According to r2SCAN+rVV10, a surface Si atom (bonded to 4 Si; 2.0 Å below the adsorbate-free surface's top heavy atom; one of 2 alike) beside reacted BCl3 (split into BCl2 (on Si) and Cl (on Si)) on bare silicon (111) in the adatom and rest-atom (2×2) reconstruction (adsorbed at an areal density of 0.65/nm²) (remark: the real surface's full reconstruction is left out; other products may be lower) has a shortest bond length Si-Si of 2.32 Å and a longest bond length Si-Si of 2.40 Å.
According to DFT (r2SCAN), a complex of a substitutional silicon atom and a lithium interstitial in Ge (at the measured lattice, charge +1, C2v symmetry, local vibrational mode: the 6th highest of 6, shared by the defect's Si and Li) has an isotope shift of the harmonic wavenumber (⁶Li in place of ⁷Li at the defect's Li) of 3.9 cm-1 and an isotope shift of the harmonic wavenumber (³⁰Si in place of ²⁸Si at the defect's Si) of -7.3 cm-1.
According to hybrid DFT (HSE06), a substitutional zirconium atom in cubic diamond (C) (total magnetic moment 1 μB for q = +1 and 0 μB for q = 0) (remark: such values missed their lab check) has a relaxation energy (charge +1, from the geometry of charge 0) of 0.27 eV, a Huang Rhys factor (charge +1, from the geometry of charge 0) of 7.4, an effective phonon energy (charge +1, along the +1/0 configuration coordinate) of 36 meV, a relaxation energy (charge 0, from the geometry of charge +1) of 0.32 eV, a Huang Rhys factor (charge 0, from the geometry of charge +1) of 8.1 and an effective phonon energy (charge 0, along the +1/0 configuration coordinate) of 40 meV.
At the HSE06 ΔSCF on r2SCAN geometries level, a random atom in amorphous oxide with a metal composition of In:Ga:Zn = 2:3:1 (pristine structure) (remark: not checked against measurements; a learned potential made the glass) shows a core-level O 1s binding-energy shift (relative to its element's mean in the defect-free film, mean over 64 sites) of -0.01 eV, a core-level O 1s binding-energy shift (relative to its element's mean in the defect-free film, lowest of 64 sites) of -0.83 eV, a core-level O 1s binding-energy shift (relative to its element's mean in the defect-free film, highest of 64 sites) of 0.91 eV, a scatter (1σ) of the core-level O 1s binding-energy shift (over 64 sites) of 0.45 eV, a core-level O 1s binding-energy shift (relative to its element's mean in the defect-free film, mean over the 7 sites where it's bonded to 2 Ga and 1 Zn) of -0.08 eV and a core-level O 1s binding-energy shift (relative to its element's mean in the defect-free film, mean over the 3 sites where it's bonded to 2 Ga and 2 Zn) of 0.35 eV.
According to ωB97M-V/C-PCM//B3LYP-D4, the reaction of HCl with Si(OH)₃(OGeF₃) in water to give Si(OH)₄ and GeF₃Cl (1 M in pure H2O, no dissociation, no explicit solvent waters) (remark: checked against only a few measurements) has a Gibbs energy of reaction at 25 °C of -14.0 kJ/mol.
According to DFT (r2SCAN), a complex of molybdenum replacing tungsten and a hydrogen interstitial in 2H-WSe₂ (2H polytype, at the measured lattice, charge 0, C2v symmetry, local vibrational mode: the 2nd highest of 3) has a harmonic wavenumber of 1119 cm-1, a harmonic wavenumber (72-site cell, one k-point) of 1106 cm-1 and a harmonic wavenumber (D in place of the defect's H) of 794 cm-1.
According to LAK on r2SCAN geometries, a Ga atom (bonded to 4 O; 3.26 Å from the defect) at interstitial H (charge +1; as a hydroxyl; nearest metals Zn at 2.4 Å, Ga at 2.6 Å, In at 2.7 Å, Ga at 2.9 Å and Ga at 3.3 Å) in amorphous oxide with a metal composition of In:Ga:Zn = 1:4:1 (remark: such values missed their lab check; a learned potential made the glass) has a quadrupole coupling C_Q of ⁷¹Ga of -12.7 MHz.
According to r2SCAN+rVV10, a free-standing (100) film of 7 cation layers cut from rock salt (Fm-3m) MgO (3×3 cell, bare, doped with 1 Ba for Mg per 79 Å² cell, dopants in the second cation layer) (remark: not checked against measurements) has a mean change on doping in the bond vectors of cation layer 7 (counted from the face near the dopants) of 0.00 Å.
According to r2SCAN+rVV10, planar-constrained hexagonal h-GaN with 8.33% of the cations replaced by Be and 8.33% by Si (fully relaxed, single Ga₄₀Be₄Si₄N₄₈ SQS) has a volume per cation site of 21.33 Å³ and a c/a ratio of 1.454.
At the DFT (r2SCAN) level, an O atom (bonded to 1 Ga and 3 Zn; 2.68 Å from the defect) at interstitial H (charge -1; as a hydroxyl; nearest metals Ga at 2.4 Å, Zn at 2.6 Å, Zn at 2.7 Å, Zn at 2.8 Å and Zn at 2.8 Å) in a-GaZnO (Ga:Zn = 1:5) (remark: not checked against measurements; a learned potential made the glass; metals trap two of the electrons, and in HSE06 such forms are almost never as stable as charge +1; includes a lasting rearrangement of the glass; without the cell's charged background, about 0.2 eV higher per unit of positive charge; with the core hole its sign may differ) shows an initial-state O 1s binding-energy shift (relative to its element's mean in the defect-free film) of 0.20 eV and an initial-state O 1s binding-energy shift (relative to the same atom without the defect) of 0.14 eV.
At the r2SCAN ΔSCF on r2SCAN+rVV10 geometries level, a Mg atom (bonded to 10 C, and to O of the surface) of intact adsorbed MgCp2 on (0001) surface of β-Si₃N₄ with OH and NH coverages of 6.0 and 6.0 nm⁻² (adsorbed at an areal density of 0.67/nm²) (remark: its lab check passed, but had no case like this; the surface is metastable, as it has a lower form; its calibration, in a metal, may not carry over) shows a core-level Mg 2p3/2 binding energy (from the vacuum level of the adsorbate-free surface, calibrated to one measured line) of 56.41 eV.
According to hybrid DFT (HSE06), a complex of iron replacing gallium and sulfur replacing nitrogen in GaN (lowest-energy configuration for each charge state) (remark: not checked against measurements) has a change in formation energy at a hydrostatic volume change of -1.5% (charge +1, Fermi level at the valence band top) of 249 meV, a change in formation energy at a hydrostatic volume change of +1.5% (charge +1, Fermi level at the valence band top) of -242 meV, a change in formation energy at -2% biaxial strain in the (001) plane (charge +1, Fermi level at the valence band top) of 614 meV, a change in formation energy at +2% biaxial strain in the (001) plane (charge +1, Fermi level at the valence band top) of -461 meV, a change in formation energy at -1% strain under uniaxial stress along [100] in the most favourable orientation (charge +1, Fermi level at the valence band top) of 139 meV and a change in formation energy at +1% strain under uniaxial stress along [100] in the most favourable orientation (charge +1, Fermi level at the valence band top) of -68 meV.
At the HISS level, an O vacancy near the interface of SiO2 on Si0.75Ge0.25(001) strained to Si (2.0 Å into the amorphous SiO2 from interface 1, total charge 0, reaction: Si-Si + HCl → Si-Cl + H-Si) (remark: one path at one site in one model; may include a change elsewhere in the stack; not checked against measurements) shows a forward barrier of 1.14 eV, a reverse barrier of 2.76 eV and a reaction energy (final less initial state) of -1.62 eV.
According to TASK on r2SCAN geometries, bulk ZnSe (F-43m) in which Sb substitutes for 6.25% of the Se (N_Sb = 1.4×10²¹ cm⁻³) (periodic dopants in the neutral charge state, lattice vectors of the r2SCAN-relaxed undoped host, spin-orbit effects omitted) (remark: not checked against measurements; its carriers are neither clearly free nor bound; the valence band edge is ill-defined) has a calculated mean energy of the majority-spin impurity band in the gap (above the valence band edge) of 0.27 eV, a calculated bottom of the majority-spin impurity band in the gap (above the valence band edge) of 0.01 eV, a calculated top of the majority-spin impurity band in the gap (above the valence band edge) of 0.52 eV, a filling of the majority-spin impurity band in the gap of 88 %, a share on Sb of the majority-spin impurity band in the gap of 36 % and a share on Sb's neighbors of the majority-spin impurity band in the gap of 18 %.
At the harmonic transition-state theory on r2SCAN+rVV10//rev-vdW-DF2 level, the surface reaction (CH₃)₃CNH₂* → CH₃C(CH₂)(CH₃)NH₂* + H* over Mo(110) in the presence of 2.3 adsorbed acac groups per nm² (1.75 nm² cell, acac: acetylacetonate) (remark: the same calculation in rev-vdW-DF2 missed its lab check on clean surfaces' barriers; the layer has a lower arrangement that the search missed; may be too fast, as any rise to the separated fragments isn't counted) shows a log10 of the forward rate constant in s⁻¹ (200 °C) of 6.0, a log10 of the forward rate constant in s⁻¹ (300 °C) of 7.2 and a log10 of the forward rate constant in s⁻¹ (400 °C) of 8.0.
According to DFT (r2SCAN), InAlP₂:Si (P-4m2, [Si] = 3.4×10²⁰ cm⁻³, 3.12% of Al sites) (non-SOC calculation, ordered alloy host at its undoped r2SCAN lattice constants, periodic neutral impurity array) (remark: the same calculation in HSE06 missed its lab check) has an optical effective mass along c (undoped host with as many electrons in rigid bands) of 0.318 m_e and an optical effective mass perpendicular to c (undoped host with as many electrons in rigid bands) of 0.517 m_e.